Computed values

We ran SevenNet-0 (machine-learned potential) on Sc<sub>8</sub>AsP<sub>3</sub>Se<sub>4</sub> (R-3m) and found that its atomic volume is 20 Å^3/atom.

We ran r2SCAN on TiCu3 (Pm-3m) and found that its atomic volume is 13 Å^3/atom.

We ran BLYP on BaZn<sub>2</sub>Bi<sub>2</sub> (I4/mmm) and found that its atomic volume is 32 Å^3/atom.

When Hf<sub>4</sub>ZrBN<sub>4</sub> (I4/m) is calculated with PBEsol, the atomic volume is 12 Å^3/atom.

When NaLa2TlSeS3 (Pm) is calculated with HSE06, the atomic volume is 29 Å^3/atom.

When CaNbB<sub>4</sub> (P6/mmm) is calculated with SevenNet-l3i5 (machine-learned potential), the atomic volume is 11 Å^3/atom.

When ordered BaAl<sub>0.5</sub>Ga<sub>1.5</sub>O<sub>4</sub> (P3) is calculated with r2SCAN, the atomic volume is 16 Å^3/atom.

When Cd4HgSe5 (I-4m2) is calculated with PET-OMat-S (machine-learned potential), the atomic volume is 30 Å^3/atom.

We ran PBEsol on ordered Cs<sub>1.5</sub>Rb<sub>0.5</sub>AgP<sub>0.5</sub>As<sub>0.5</sub> (Pm) and found that its atomic volume is 34 Å^3/atom.

We ran PBEsol on Ca<sub>2</sub>LuSbO<sub>6</sub> (R-3) and found that its atomic volume is 13 Å^3/atom.

We ran r²SCAN+D3(BJ) on Sb<sub>2</sub>STe<sub>2</sub> (Pm) and found that its atomic volume is 31 Å^3/atom.

When Zr<sub>3</sub>PdNiCuAl<sub>3</sub> (P-6) is calculated with HSE06, the atomic volume is 17 Å^3/atom.